First-principles data

r2SCAN ΔSCF predicts that a Ga atom (neighbours O at 1.89, 1.91, 1.95, 1.95 and 1.99 Å; nearest metal In at 2.98 Å) in a-InGaZnO (In:Ga:Zn = 10:1:1) (melt-quench model no. 2, without defects) (remark: not checked against measurements; a learned potential made the glass) has a Ga 2p BE shift vs. mean Ga BE of the defect-free film of -0.01 eV.
HSE06 ΔSCF on r2SCAN geometries gives a Ga atom (neighbours O at 1.82, 1.83 and 1.83 Å; H at 1.54 Å; nearest metal Ga at 2.87 Å; 1.54 Å from the defect) at an O vacancy holding two H (charge 0; as two H on metals; the missing O was bonded to 1 In and 2 Ga; nearest metals Ga at 1.9 Å, Ga at 2.0 Å, In at 2.3 Å, In at 3.2 Å and Ga at 3.2 Å) in amorphous In-Ga oxide (In:Ga = 3:1) (remark: not checked against measurements; a learned potential made the glass) a Ga 2p BE shift vs. mean Ga BE of the defect-free film of 0.15 eV.
r2SCAN ΔSCF predicts that a Ga atom (with a share of the trapped electrons; neighbours O at 1.90, 1.91 and 2.06 Å; nearest metal Zn at 2.42 Å; 3.3 Å from the defect) at interstitial H (charge -1; as a hydroxyl; nearest metals Ga at 2.5 Å, Ga at 2.7 Å, In at 2.7 Å, Ga at 3.3 Å and Zn at 3.3 Å) in amorphous InGaZnO<sub>4</sub> with a low mass density of 5.24 g cm⁻³ (remark: not checked against measurements; a learned potential made the glass; metals trap two of the electrons, and in HSE06 such forms are almost never as stable as charge +1; includes a lasting rearrangement of the glass; without the cell's charged background, about 0.2 eV higher per unit of positive charge) has a Ga 2p BE shift vs. mean Ga BE of the defect-free film of -0.32 eV.
r2SCAN ΔSCF gives a vacancy of Ga in wurtzite GaN (P63mc) (charge -3, atom: Ga with 4 N at 1.85 to 1.99 Å, 3.1 Å from the defect) (remark: such values missed their lab check, which had only other elements) a Ga 2p core-level binding energy shift from the defect-free crystal of -1.43 eV, an initial-state component of the gallium 2p XPS chemical shift, referenced to the defect-free host of -1.42 eV and a final-state term of the Ga 2p CLS (referenced to the defect-free bulk) of -0.01 eV.
LAK ΔSCF on r2SCAN geometries gives the nearest metal to an H on metal at an O vacancy holding two H (charge 0) in a-InGaZnO (In:Ga:Zn = 2:1:1) (remark: not checked against measurements; a learned potential made the glass; some sites include a lasting rearrangement of the glass) an average Ga 2p chemical shift at 4 gallium sites from the mean gallium binding energy in the defect-free film of -0.02 eV, a minimum Ga 2p core-level binding-energy shift over 4 Ga sites (relative to the Ga mean in the defect-free film) of -0.29 eV, a Ga 2p chemical shift with respect to the average Ga 2p binding energy in the defect-free film, highest of 4 sites where that atom is gallium of 0.29 eV, a 1σ scatter in ΔE<sub>B</sub>(Ga 2p) over 4 sites where the atom is Ga of 0.24 eV, an average In 3d chemical shift at 5 indium sites from the mean indium binding energy in the defect-free film of 0.29 eV and a minimum In 3d core-level binding-energy shift over 5 In sites (relative to the In mean in the defect-free film) of 0.11 eV.
r2SCAN ΔSCF gives a Ga atom (with a share of the trapped electrons; neighbours O at 1.94, 2.01, 2.06 and 2.10 Å; nearest metal Ga at 2.44 Å; 1.48 Å from the defect) at an O vacancy holding one H (charge -1; as H on metal; the missing O was bonded to 3 Ga; nearest metals Ga at 1.5 Å, Ga at 1.6 Å, Ga at 2.1 Å, Ga at 2.7 Å and Ga at 3.4 Å) in a-InGaZnO (In:Ga:Zn = 1:4:1) (remark: not checked against measurements; a learned potential made the glass; metals trap two of the electrons, and in HSE06 such forms are almost never as stable as charge +1; without the cell's charged background, about 0.2 eV higher per unit of positive charge) a Ga 2p BE shift vs. mean Ga BE of the defect-free film of -0.66 eV.
r2SCAN ΔSCF gives Ga on Sn's site next to a vacancy of O in rutile SnO2 (P42/mnm) (charge +1, atom: Ga with 5 O at 1.84 to 1.98 Å, part of the defect) (remark: such values missed their lab check, which had only other elements) a Ga 2p core-level binding energy shift relative to substitutional Ga on the Sn site in charge state -1 of 0.91 eV, an initial-state Ga 2p binding-energy shift with respect to the Ga_Sn defect with charge -1 of 0.95 eV and a final-state relaxation contribution to the Ga 2p BE shift (reference: Ga on the Sn sublattice at charge -1) of -0.04 eV.
HSE06 ΔSCF on r2SCAN geometries gives C on As's site next to a vacancy of As in zinc-blende GaAs (F-43m) (charge 0, atom: Ga with 1 C at 1.98 Å and 2 As at 2.46 Å, 2.0 Å from the defect) (remark: such values missed their lab check, which had only other elements; one k-point can split like atoms by about 0.3 eV) a Ga 2p core-level binding energy shift from the defect-free crystal of 0.48 eV.
HSE06 ΔSCF on r2SCAN geometries gives a metal with a share of the trapped electrons at an O vacancy (charge 0) in Ga<sub>2</sub>O<sub>3</sub> (amorphous) (remark: not checked against measurements; a learned potential made the glass; some sites include a lasting rearrangement of the glass) an average Ga 2p chemical shift at 33 gallium sites from the mean gallium binding energy in the defect-free film of -0.32 eV, a minimum Ga 2p core-level binding-energy shift over 33 Ga sites (relative to the Ga mean in the defect-free film) of -1.01 eV, a Ga 2p chemical shift with respect to the average Ga 2p binding energy in the defect-free film, highest of 33 sites where that atom is gallium of 0.23 eV, a 1σ scatter in ΔE<sub>B</sub>(Ga 2p) over 33 sites where the atom is Ga of 0.33 eV, a Ga 2p core-level shift (CLS) averaged over the 22 sites with 3 O as bonded neighbours and referenced to the mean Ga binding energy in the defect-free film of -0.26 eV and a Ga 2p core-level shift (CLS) averaged over the 10 sites with 4 O as bonded neighbours and referenced to the mean Ga binding energy in the defect-free film of -0.42 eV.
r2SCAN ΔSCF gives a Ga atom (neighbours O at 1.85, 1.88 and 1.92 Å; H at 1.56 Å; nearest metal Zn at 2.88 Å; 1.56 Å from the defect) at interstitial H (charge -1; as H on metal; nearest metals Ga at 1.6 Å, Zn at 2.1 Å, In at 2.7 Å, Zn at 3.2 Å and Ga at 3.3 Å) in a-InGaZnO (In:Ga:Zn = 1:3:6) (remark: not checked against measurements; a learned potential made the glass; usually not the lowest form at this charge; includes a lasting rearrangement of the glass; without the cell's charged background, about 0.2 eV higher per unit of positive charge) a Ga 2p BE shift vs. mean Ga BE of the defect-free film of 0.07 eV.
r2SCAN ΔSCF gives a Ga atom (neighbours O at 1.84, 1.88, 1.93, 2.01 and 2.11 Å; nearest metal Zn at 3.02 Å) in a-InGaZnO (In:Ga:Zn = 2:2:1) (melt-quench model no. 5, without defects) (remark: not checked against measurements; a learned potential made the glass) a Ga 2p BE shift vs. mean Ga BE of the defect-free film of -0.38 eV.
r2SCAN ΔSCF predicts that the Ga–H complex (Ga<sub>Al</sub>–H<sub>i</sub>) in sapphire (Al<sub>2</sub>O<sub>3</sub>) (charge +1, atom: Ga with 6 O at 1.86 to 2.28 Å, part of the defect) (remark: such values missed their lab check, which had only other elements) has a Ga 2p core-level binding energy shift relative to substitutional Ga on the Al site in charge state 0 of 0.70 eV, an initial-state Ga 2p binding-energy shift with respect to the Ga_Al defect with charge 0 of 0.71 eV and a final-state relaxation contribution to the Ga 2p BE shift (reference: Ga on the Al sublattice at charge 0) of -0.01 eV.
PBEsol ΔSCF on HSE06 geometries predicts that a Ga atom (bonded to 4 O at 1.84 to 1.87 Å; 3.9 Å into the amorphous InGa3Zn2O8 from the interface) in a stack of amorphous HfO<sub>2</sub>/amorphous InGa<sub>3</sub>Zn<sub>2</sub>O<sub>8</sub> heterostructure (remark: atoms' shifts narrowly missed their lab check; one small model of the interface) has a Ga 2p core-level shift with respect to the mean binding energy in the a-InGa<sub>3</sub>Zn<sub>2</sub>O<sub>8</sub> interior of -0.41 eV, an initial-state Ga 2p CLS (vs. a-InGa<sub>3</sub>Zn<sub>2</sub>O<sub>8</sub> interior average) of -0.41 eV and a final-state contribution to the Ga 2p core-level shift relative to the mean line inside the amorphous InGa<sub>3</sub>Zn<sub>2</sub>O<sub>8</sub> of 0.00 eV.
HSE06 ΔSCF predicts that a Ga atom (bonded to 3 N at 1.98 to 2.01 Å; 0.0 Å from the defect's centre; 0.6 Å into the GaN from the interface at the Ga face (0001) of GaN) at a Ga dangling bond (backed by three N) (charge 0; spin moment 1 μB; 0.6 Å into the GaN from the interface at the Ga face (0001) of GaN) in a stack of SiO<sub>2</sub> on polar GaN surfaces (remark: atoms' shifts narrowly missed their lab check; one small model of the interface; the mean of any spin-split line) has a Ga 2p core-level shift relative to the mean binding energy inside defect-free GaN of -0.32 eV.
r2SCAN ΔSCF gives a Ga atom (with a share of the trapped electrons; neighbours O at 1.82, 1.91 and 1.92 Å; nearest metal In at 2.69 Å; 1.37 Å from the defect) at an O vacancy (charge 0; the missing O was bonded to 1 In, 1 Ga and 1 Zn; nearest metals Ga at 1.4 Å, Zn at 2.0 Å, In at 2.0 Å, In at 3.3 Å and Zn at 3.4 Å) in a-InGaZnO (In:Ga:Zn = 2:3:1) (remark: not checked against measurements; a learned potential made the glass) a Ga 2p BE shift vs. mean Ga BE of the defect-free film of -0.19 eV.
LAK ΔSCF on r2SCAN geometries predicts that a Ga atom (neighbours O at 1.83, 1.84 and 1.85 Å; H at 1.62 Å; nearest metal Ga at 3.08 Å; 1.62 Å from the defect) at an O vacancy holding one H (charge -1; as H on metal; the missing O was bonded to 2 Ga and 1 Zn; nearest metals In at 1.8 Å, Zn at 2.1 Å, Ga at 2.7 Å, In at 3.0 Å and Ga at 3.1 Å) in a-InGaZnO (In:Ga:Zn = 1:1:2) (remark: not checked against measurements; a learned potential made the glass; it may ionize in a larger cell; metals trap two of the electrons, and in HSE06 such forms are almost never as stable as charge +1; without the cell's charged background, about 0.2 eV higher per unit of positive charge) has a Ga 2p BE shift vs. mean Ga BE of the defect-free film of -0.20 eV.